At the DD-RSH-CAM level, an Ag interstitial defect in tetragonal ordered Ge0.25Si0.75 in #115 (alloy with ordered site occupancies) shows a shortest Ag–Si bond length, q = +1 of 2.50 angstrom and a shortest Ag–Si bond length, q = 0 of 2.49 angstrom.